compound, system, theory, remark, result
aqueous reaction CH3C(O)OOH + H12Si6 (SMILES [SiH2]1[SiH2][SiH2][SiH2][SiH2][SiH2]1) → CH3COOH + H12OSi6 (SMILES O1[SiH2][SiH2][SiH2][SiH2][SiH2][SiH2]1), "in pure water, 1 M undissociated molecules, continuum solvation only", r²SCAN-D4/SMD//B3LYP-D4, checked against only a few measurements, reaction Gibbs energy ΔrG at 25 °C -458.3 kJ/mol
reaction NH2OH + Si(SiH3)4 → Si(ONH2)(SiH3)3 + SiH4 in aqueous solution, "in pure water, 1 M undissociated molecules, continuum solvation only", DLPNO-CCSD(T)/CBS//B3LYP-D4 plus ωB97M-V/SMD solvation, checked against only a few measurements, reaction Gibbs energy ΔrG at 25 °C -37.4 kJ/mol
reaction Br2 + Zn(OH)(SH)(H2O)2 → SHBr + ZnBr(OH)(H2O)2 in aqueous solution, "in pure water, 1 M undissociated molecules, continuum solvation only", ωB97M-V/SMD//B3LYP-D4, checked against only a few measurements, reaction Gibbs energy ΔrG at 25 °C -99.7 kJ/mol; ΔE_elec of reaction -99.6 kJ/mol
reaction HF + SiF3(CH2F) → CH3F + SiF4 in aqueous solution, "in pure water, 1 M undissociated molecules, continuum solvation only", ωB97M-V/SMD//B3LYP-D4, checked against only a few measurements; the continuum hydrates HF too weakly, reaction Gibbs energy ΔrG at 25 °C -133.4 kJ/mol; ΔE_elec of reaction -132.4 kJ/mol